DFT results

Nitrogen incorporated on the oxygen sublattice complexed with aluminum incorporated on the yttrium sublattice in cubic yttrium oxide (charge +2, spin 1/2, on the Y site with 6 O at a mean 2.28 Å, about C1 symmetry, nucleus: Y with 6 O at 2.19 to 2.54 Å, 3.47 Å from the atom with the most spin) was studied in HSE (remark: the isotropic part lacks core polarization), where its isotropic ⁸⁹Y hyperfine coupling a equals -4.53 MHz and its axial ⁸⁹Y hyperfine coupling b (A∥ = a + 2b) equals -0.73 MHz.
Within HISS, an As dangling bond (backed by one Al, one Ga and one In) with added NH2 near the interface of Al2O3 on As-terminated In0.5Ga0.5As(001) (0.8 Å into In0.5Ga0.5As from its As-terminated (001) underside, which forms interface 2 with Al2O3) (remark: one site in one model; the defect moves or rebonds away from this site; the site was built around H, so may be tight; a lower structure may be missing; the passivant also bonds to other atoms; not checked against measurements) is found to have a passivation reaction energy (negative if exothermic) exchanging atoms with N2 molecules and H2 molecules (Fermi level at mid-gap of In0.5Ga0.5As) of -1.38 eV and a passivation reaction energy (negative if exothermic) from NH3, releasing 1/2 H2 (Fermi level at mid-gap of In0.5Ga0.5As) of -0.16 eV.
Within r²SCAN on HSE06 geometries, an oxygen-site vacancy complexed with germanium incorporated on the lanthanum sublattice in hexagonal lanthanum oxide (charge 0, spin 1/2, on the O site with 4 La at a mean 2.39 Å, about Cs symmetry, nucleus: Ge with 2 O at 1.91 Å, part of the defect and with the most spin) (remark: this charge is never the stable one) is found to have a quadrupole coupling eQVzz/h of ⁷³Ge of -29.8 MHz and a net spin on the atom (in its Voronoi cell) of 0.514 electrons.
Within LAK on r²SCAN geometries, an O atom (bonded to 3 In and 1 Zn; to 3 In without the defect; 3.82 Å from the defect) at interstitial H (charge +1; as a hydroxyl; nearest metals Zn at 2.4 Å, In at 2.6 Å, Zn at 2.8 Å, Ga at 3.2 Å and Ga at 3.4 Å) in amorphous indium gallium zinc oxide with an atomic ratio of In:Ga:Zn = 3:2:1 (remark: such values missed their lab check; a learned potential made the glass) is found to have a quadrupole coupling C_Q of ¹⁷O of -3.36 MHz.